Crystal; Space group; Case; Functional; Remark; Result
NiLi8; I4/mmm; -; GGA-PBEsol; -; cell volume per atom 17 Å^3/atom
Nb15Ga; Pm-3m; -; GGA-PBEsol; -; N(E) within ~0.4 eV of EF 1.119 states/eV per atom
Cs2NaInF6; Fm-3m; -; HSE06 hybrid DFT; -; "Poisson's ratio νH in the Hill approximation 0.277; polycrystalline longitudinal sound velocity 3.529 km/s; shear sound speed (polycrystalline) 1.960 km/s; elastic Debye temperature θD 247.6 K"
LaSb2O4Cl; P4/mmm; -; MGGAC; -; calculated band gap 1.0 eV
Y2ScGaN4; Pmmm; -; r2SCAN meta-GGA; -; cell volume per atom 13 Å^3/atom
LaOs2Zn2C; P4/mmm; -; GGA-PBEsol; -; cell volume per atom 16 Å^3/atom
MgY2Ni4Sn3; P-4m2; -; OFR2; -; N(E) within ~0.2 eV of EF 0.677 states/eV per atom
Co3FeNi4; Cm; -; HSE06 hybrid DFT; -; calculated band gap 0.0 eV
CCl3F3Ge; C2/m; +2% uniaxial strain along [100]; rVV10; -; calculated band gap 4.1 eV
stibnite-type bismuth sulfide; -; +1.5% biaxial strain in the (100) plane; PET-OMAD-S+D3(BJ) (machine-learned potential); -; "total energy per atom referenced to zero strain 3.080 meV per atom; average in-plane stress (σxx + σyy)/2 (tensile > 0) 1.404 GPa"
YbSb2O4I; P4/mmm; -; SCAN; -; N(E) within ~0.2 eV of EF 0.315 states/eV per atom
MoPd6Au2; C2/m; -; HSE06 hybrid DFT; -; N(E) within ~0.2 eV of EF 0.579 states/eV per atom
Si2Ge3C; P3m1; -; GGA-PBEsol; -; elastic Debye temperature θD 412.8 K
C2I4O2Pt2; C2/c; +1.6% biaxial strain in the (010) plane; r2SCAN+D3(BJ); -; cell volume per atom 29 Å^3/atom
Rb4AgH5; R-3m; -; r2SCAN meta-GGA; -; cell volume per atom 22 Å^3/atom
SrV10O15; Cmce; +3% uniaxial strain along [010], other dimensions held; HSE06 hybrid DFT; doubtful; calculated band gap 0.5 eV
In4GaAs3Sb2; Imm2; +0.75% biaxial strain in the (010) plane; GGA-PBEsol; -; cell volume per atom 24 Å^3/atom
In3Ga3NP4As; P1; -0.75% biaxial strain in the (010) plane; r2SCAN0; -; calculated band gap 1.9 eV
CaHfN2; P4/nmm; -; PET-OMat-S (machine-learned potential); -; cell volume per atom 16 Å^3/atom
Ga5Al3As8; R3m; -; GGA-PBEsol; -; hole effective mass mh* harmonically averaged over directions 0.133 m_e
CuZnHgBSe4; I-4; -0.5% uniaxial strain along [100]; GGA-PBEsol; -; calculated band gap 0.3 eV
Cu2CdO4; I41/a; +3% biaxial strain in the (001) plane, other dimensions held; HSE06 hybrid DFT; doubtful: two programs disagree under PBEsol; calculated band gap 1.7 eV
Sn3Zn3Se5Te; P4mm; -; r2SCAN meta-GGA; -; "volumetric mass density 6.103 g/cm³; ⟨dNN⟩ 2.676 angstrom; lattice constant a 4.107 angstrom; c lattice constant 17.34 angstrom; mean Zn-site bond distance (CN = 6) 2.849 angstrom"
Mo4Fe; I4/m; -; GGA-PBEsol; -; magnetic moment 0.5 μB per atom